Computed values

## cubic O$_{3}$Sc$_{2}$ [Ia-3, No. 206], Fe on the Sc site, on the 8a site with 6 O neighbours at a mean 2.12 Å, with the pure elements as reservoirs
HSE06 results
remark: a hybrid suits this metal reservoir poorly; not checked against measurements
formation energy with Fermi level at valence band top (charge -1): 8.71 eV